{"compound": "Ag4 Bi1 Pt4", "space_group": "I4/mmm", "method": "DFT-r2SCAN", "formation energy [eV/atom]": 0.03}
{"compound": "Al2 B6 Fe6 Ga1", "space_group": "C2/m", "method": "DFT-r2SCAN", "magnetic moment [μB/atom]": 0.59}